PBEsol run on Br₃F₄IRb₄ (Amm2, #38) finished: mean atomic volume = 27.1 A^3/atom
PBE0@PBE run on Al₃As₂P (010) surface (Imm2, #44), 6.0-Å-thick slab finished: ionization potential (IP) = 6.36 eV